Computed values

Formula, Symmetry, Case, Theory, Remark, Electron affinity [eV]
(110)-oriented Cd₃HgO₄ surface, Pmn2₁, t_film = 9.6 Å, DFT-r2SCAN, -, 5.35
(112̄0)-oriented GaAl₄AsSb₄ surface, R3m, t_film = 4.3 Å, DFT-r2SCAN, -, 3.66
InSiTe₃, -, "point defect v_Te× in a sheet, 30 atoms per supercell", DFT (LDA), doubtful, 4.68
Mg₂SeI₂, -, sheet, DFT-HSE06, -, 3.26